{"formula": "amorphous phase of In-Ga-Zn-O with 1:3:6 cation stoichiometry", "case": "Zn atom (bonded to 4 O; 3.41 Å from the defect) at an O vacancy with one H 2.9 Å away (charge -1; as H on metal; the missing O was bonded to 1 Ga and 2 Zn; the metals nearest to the vacant site are Ga at 1.5 Å, Zn at 1.7 Å, Zn at 1.8 Å, Zn at 2.7 Å and Ga at 3.3 Å)", "xc": "HSE06 on r²SCAN geometries", "remark": "such values missed their lab check; a learned potential made the glass; metals trap two of the electrons, and in HSE06 such forms are almost never as stable as charge +1", "C_Q (e²qQ/h) of ⁶⁷Zn [MHz]": -24.1}
{"formula": "amorphous GaZnO_x (Ga/Zn = 1/5)", "case": "Zn atom (bonded to 4 O; to 5 O without the defect; 2.48 Å from the defect) at interstitial H (charge -1; as H on metal; nearest metals Zn at 1.6 Å, Zn at 1.7 Å, Zn at 2.5 Å, Zn at 3.0 Å and Ga at 3.0 Å)", "xc": "DFT (r2SCAN)", "remark": "such values missed their lab check; a learned potential made the glass; usually not the lowest form at this charge; includes a lasting rearrangement of the glass; the sign means little, as η is near 1", "C_Q (e²qQ/h) of ⁶⁷Zn [MHz]": -11.6, "quadrupolar asymmetry": 0.96}
{"formula": "amorphous InZnO_x (In/Zn = 1/2)", "case": "Zn atom (bonded to 4 O; 2.33 Å from the defect) at interstitial H (charge -1; as a hydroxyl; nearest metals Zn at 2.3 Å, In at 2.4 Å, Zn at 2.5 Å, Zn at 2.6 Å and In at 3.1 Å)", "xc": "LAK on r²SCAN geometries", "remark": "such values missed their lab check; a learned potential made the glass; it may ionize in a larger cell; metals trap two of the electrons, and in HSE06 such forms are almost never as stable as charge +1; includes a lasting rearrangement of the glass", "C_Q (e²qQ/h) of ⁶⁷Zn [MHz]": -11.8}
{"formula": "amorphous InZnO_x (In/Zn = 1/5)", "case": "Zn atom (bonded to 3 O; to 4 O without the defect; 2.74 Å from the defect) at an O vacancy with one H 2.7 Å away (charge -1; as H on metal; the missing O was bonded to 4 Zn; the metals nearest to the vacant site are Zn at 1.6 Å, Zn at 1.7 Å, Zn at 1.7 Å, Zn at 2.8 Å and Zn at 3.1 Å)", "xc": "HSE06 on r²SCAN geometries", "remark": "such values missed their lab check; a learned potential made the glass; metals trap two of the electrons, and in HSE06 such forms are almost never as stable as charge +1", "C_Q (e²qQ/h) of ⁶⁷Zn [MHz]": 54.2}
{"formula": "amorphous Ga-Zn oxide (Ga:Zn = 1:1)", "case": "Zn atom (bonded to 4 O; 3.89 Å from the defect) at interstitial H (charge +1; as a hydroxyl; nearest metals Ga at 2.4 Å, Zn at 2.7 Å, Ga at 2.8 Å, Zn at 2.8 Å and Ga at 3.4 Å)", "xc": "HSE06 on r²SCAN geometries", "remark": "such values missed their lab check; a learned potential made the glass; the sign means little, as η is near 1", "C_Q (e²qQ/h) of ⁶⁷Zn [MHz]": -23.9}
{"formula": "amorphous GaZnO_x (Ga/Zn = 1/2)", "case": "Zn atom (bonded to 4 O at 1.94 to 2.04 Å), quenched, defect-free, sample ID 5", "xc": "r²SCAN with semicore states", "remark": "such values missed their lab check; a learned potential made the glass; the sign means little, as η is near 1", "C_Q (e²qQ/h) of ⁶⁷Zn [MHz]": 14.3}
{"formula": "amorphous InZnO_x (In/Zn = 2/1)", "case": "Zn atom (bonded to 4 O; to 5 O without the defect; 3.78 Å from the defect) at interstitial H (charge +1; as a hydroxyl; nearest metals Zn at 2.4 Å, Zn at 2.6 Å, In at 2.7 Å, In at 2.9 Å and In at 2.9 Å)", "xc": "DFT (r2SCAN)", "remark": "such values missed their lab check; a learned potential made the glass", "C_Q (e²qQ/h) of ⁶⁷Zn [MHz]": -20.9, "quadrupolar asymmetry": 0.46}